Computed values

baddeleyite-type hafnia, Re-for-Hf substitution (Re_Hf), spin magnetic moments of 3 and 2 μB in charge states -2 and -3, respectively, metastable in charge state -3 / DD-r2SCAN (remark: one charge is never the lowest (negative U); the spin is unsure; such values missed their lab check) / vertical photoionization energy (electron release from charge -3) 1.45 eV
Si (silicon), complex formed by a substitutional Zn dopant and a substitutional B dopant (Zn_Si–B_Si), total spin moment of 0 μB in the -1 charge state and 1 μB in the -2 charge state / HSE06 (remark: the pair isn't bound at some charges; such energies were too low in their lab check) / vertical photoionization energy (electron release from charge -2) 0.57 eV / vertical emission energy if radiative (hole capture at charge -2) 0.57 eV / vertical photoionization energy (hole release from charge -1) 1.10 eV
HfZrO4 (HZO) (Pc, monoclinic), Ga-for-Hf substitution (Ga_Hf), spin magnetic moments of 2 and 1 μB in charge states +1 and 0, respectively, metastable in charge state 0 / HSE06 (remark: the same atoms are lower as another defect; the host also self-traps holes; such energies were too low in their lab check) / vertical photoionization energy (hole release from charge +1) 1.90 eV
GaN (gallium nitride), complex formed by a N-site vacancy and an In-for-Ga substitution (V_N–In_Ga), total spin moment of 0 μB in the +1 charge state and 1 μB in the 0 charge state / HISS (remark: such values missed their lab check) / vertical photoionization energy (electron release from charge 0) 1.27 eV / vertical emission energy if radiative (hole capture at charge 0) 2.79 eV
beta-silicon nitride, Ag interstitial (Ag_i), total spin moment of 1 μB in the -2 charge state and 0 μB in the -3 charge state / HISS (remark: one charge is never the lowest (negative U); such values missed their lab check) / vertical photoionization energy (electron release from charge -3) 1.55 eV / vertical emission energy if radiative (hole capture at charge -3) 5.07 eV
InGaZnO4 (IGZO) (P2/m, monoclinic), Rh-for-Ga substitution (Rh_Ga), ordered-cation model, N↑ − N↓ equivalent to 2 μB at q = 0 and 1 μB at q = -1 / HISS (remark: such values missed their lab check) / vertical photoionization energy (electron release from charge -1) 1.82 eV / vertical emission energy if radiative (hole capture at charge -1) 2.22 eV
bixbyite indium(III) oxide, interstitial O (O_i), total spin moment of 1 μB in the +1 charge state and 0 μB in the 0 charge state / r2SCAN (remark: the host also self-traps holes; such energies were too low in their lab check) / vertical photoionization energy (hole release from charge +1) 1.43 eV
monoclinic gallium(III) oxide, Cr-for-Ga substitution (Cr_Ga), Ga site in a shell of 6 O, mean radius 2.00 Å, charge states +2 and +1 with net moments of 1 μB and 2 μB respectively, the +2 state being metastable / HSE06 (remark: may be a broken-symmetry spin state; the host also self-traps holes; such energies were too low in their lab check) / vertical photoionization energy (hole release from charge +2) 1.56 eV
HfSiO4 (I41/amd), P on Si's site, net spin 0 μB at charge -1 and 1 μB at charge -2 / DD-r2SCAN (remark: it has rearranged away from the named sites; one charge is never the lowest (negative U); such values missed their lab check) / vertical photoionization energy (electron release from charge -2) 3.20 eV / vertical emission energy if radiative (hole capture at charge -2) 5.39 eV
rutile tin dioxide (P42/mnm, tetragonal), W-for-Sn substitution (W_Sn), total spin moment of 0 μB in the +2 charge state and 1 μB in the +1 charge state / HSE06 (remark: such energies were too low in their lab check) / vertical photoionization energy (electron release from charge +1) 1.71 eV / vertical emission energy if radiative (hole capture at charge +1) 1.16 eV
corundum (aluminum oxide), Fe-for-Al substitution (Fe_Al), total spin moment of 4 μB in the -1 charge state and 3 μB in the -2 charge state / r2SCAN (remark: such energies were too low in their lab check) / vertical photoionization energy (electron release from charge -2) 1.75 eV / vertical emission energy if radiative (hole capture at charge -2) 5.40 eV
hexagonal lanthana, Zn-for-La substitution (Zn_La), total spin moment of 2 μB in the +1 charge state and 1 μB in the 0 charge state / r2SCAN (remark: the same atoms are lower as another defect; the host also self-traps holes; such energies were too low in their lab check) / vertical photoionization energy (hole release from charge +1) 1.05 eV
α-quartz silica, N interstitial (N_i), spin magnetic moments of 0 and 1 μB in charge states -1 and -2, respectively, metastable in charge state -1 / HISS (remark: a lower electronic state was found; one charge is never the lowest (negative U); such values missed their lab check) / vertical photoionization energy (electron release from charge -2) 5.22 eV / vertical emission energy if radiative (hole capture at charge -2) 3.76 eV
4H-silicon carbide, S-for-Si substitution (S_Si), cubic-like Si lattice site (k), N↑ − N↓ = 0 at charge 0 and 1 at charge -1 (moments in μB), local-minimum but not lowest-energy structure at charge 0 / HISS (remark: such values missed their lab check) / vertical photoionization energy (electron release from charge -1) 0.96 eV / vertical emission energy if radiative (hole capture at charge -1) 2.72 eV
ZnO (zinc oxide), Pd-for-Zn substitution (Pd_Zn), total spin moment of 2 μB in the 0 charge state and 1 μB in the -1 charge state / DD-r2SCAN (remark: such values missed their lab check) / vertical photoionization energy (electron release from charge -1) 1.56 eV / vertical emission energy if radiative (hole capture at charge -1) 1.79 eV
GaAs (gallium arsenide), Ni interstitial (Ni_i), spin magnetic moments of 1 and 0 μB in charge states +1 and 0, respectively, metastable in charge state 0 / HISS (remark: such values missed their lab check) / vertical photoionization energy (electron release from charge 0) 0.98 eV / vertical emission energy if radiative (hole capture at charge 0) 0.73 eV / vertical photoionization energy (hole release from charge +1) 1.69 eV